Within r2SCAN, Zr2CuZn3 (space group Pmm2) is found to have a resistivity times mean free path along worst axis of 23.3 ×10⁻¹⁶ Ω m² and a spin polarisation of current of -5 %.
LaRhPt (space group Imma) was studied in r2SCAN, where its resistivity times mean free path along worst axis equals 14.9 ×10⁻¹⁶ Ω m².
Within r2SCAN, the 193Ir Mössbauer spectrum of Mn₂Ir₅SiB₂ (space group P4/mbm) is found to have a mean isomer shift against Ir metal of -0.50 mm/s.
CsTl(SO₄)₂ (space group R3̄) was studied in r2SCAN, where its r2SCAN gap without the coupling equals 3.15 eV.
Rb₄RhO₄ (space group I4/m) was studied in HSE06, where its calculated least direct gap equals 2.69 eV.
Within r2SCAN, Heusler Ir₂MnAl (space group Fm3̄m) is found to have a largest spin moment within a sphere of 3.77 μB.
CaZn₄Sn₃ (space group P4/mmm) was studied in r2SCAN, where its plasma frequency equals 4.35 eV, its rms Fermi velocity equals 7.47 ×10⁵ m/s, its resistivity times mean free path equals 20.6 ×10⁻¹⁶ Ω m², its lowest plasma frequency equals 3.48 eV, its highest plasma frequency equals 4.73 eV and its resistivity times mean free path along best axis equals 18.3 ×10⁻¹⁶ Ω m².
Within r2SCAN+U+rVV10, francisite-type BiCu₃O₂(SeO₃)₂I is found to have a calculated band gap of 1.20 eV.
Within r2SCAN+rVV10, HgZnTe2 (space group Pmc21) is found to have a shear modulus of 17.8 GPa, a Young's modulus of 47.4 GPa, a Poisson ratio of 0.33, a density of 6.93 g/cm³, a hydrostatic bulk modulus of 47.0 GPa and a universal anisotropy index of 0.31.
Within r2SCAN, bismuth copper oxytelluride (space group P4/nmm) is found to have a mean Bader charge (Bi) of 1.68 e, a mean Bader charge (Cu) of 0.24 e, a mean Bader charge (O) of -1.23 e and a mean Bader charge (Te) of -0.68 e.
Within r2SCAN, KCu₂Sc₃Se₆ (space group C2/m) is found to have an electron effective mass of 0.93 electron masses.
Within HSE06, Rh2S2IBr (space group Cm) is found to have a calculated least direct gap of 1.61 eV, a calculated band gap with spin-orbit coupling of 1.38 eV and a calculated least direct gap with spin-orbit coupling of 1.40 eV.
Within r2SCAN, Nb6Mo5Ga (space group Immm) is found to have a width of hyperbolic range of 0.00 eV and a mean interband ε2 from 800 to 2500 nm of 61.
Within r2SCAN, Li₂Bi(CO₃)(PO₄) (space group P2₁) is found to have a formation energy of -2.02 eV per atom.
Within r2SCAN, Ca₂Ag₃ZnAl₄ (space group P4̄m2) is found to have an interband ε2 (0.5 eV) of 54, an interband ε2 (0.75 eV) of 34, an interband ε2 (1 eV) of 19, an interband ε2 (1.25 eV) of 15, an interband ε2 (1.5 eV) of 14 and an interband ε2 (2 eV) of 12.
CaMg3 (space group Cmcm) was studied in r2SCAN, where its unscreened plasma energy of free electrons equals 5.04 eV, its least unscreened plasma energy over polarisations equals 4.55 eV, its lowest plasmon equals 10.27 eV, its plasmonic quality −ε1/ε2 at 633 nm equals 2.1, its sunlight absorbed by an opaque piece equals 17 % and its daylight through a 10 nm film equals 40 %.
Within r2SCAN, Gd₂Rh₂Cd (space group Immm) is found to have a wavelength (dip in reflectance) of 540 nm and a reflectance (dip in reflectance) of 47 %.
Hf₄PdN₂ (space group Cmcm) was studied in r2SCAN, where its resistivity times mean free path along worst axis equals 40.5 ×10⁻¹⁶ Ω m².
Within r2SCAN, UPuNiPt (space group F-43m) is found to have a mean Bader charge (U) of 1.06 e, a mean Bader charge (Pu) of 0.68 e, a mean Bader charge (Ni) of -0.38 e and a mean Bader charge (Pt) of -1.35 e.
La2IrPdAg (space group P4/nmm) was studied in r2SCAN, where its nearest neighbours (La–Ir) equals 2.73 Å and its nearest neighbours (Pd–Ag) equals 2.89 Å.
Within r2SCAN, Pd₈Sb (space group I4/mmm) is found to have a bulk modulus of 177 GPa.
Within r2SCAN, Sc₅Mg (space group P4/mmm) is found to have a formation energy of 0.02 eV per atom.
Within r2SCAN+rVV10, C19H13ClN2O2 (space group P-1) is found to have an electrons per atom (filled shells, N 2p) of 2.8, a band centre from the valence band top (filled shells, N 2p) of -6.03 eV, an electrons per atom (filled shells, Cl 3p) of 5.1 and a band centre from the valence band top (filled shells, Cl 3p) of -4.15 eV.
Within r2SCAN shifted to the HSE06 gap, defect chalcopyrite HgAl₂Se₄ (space group I4̄) is found to have a refractive index at long wavelengths of 2.50, an electronic permittivity of 6.26, a refractive index at 589 nm of 2.73, a birefringence at long wavelengths of 0.059, a birefringence at 589 nm of 0.088 and an onset of direct absorption at 1 per μm of 2.45 eV.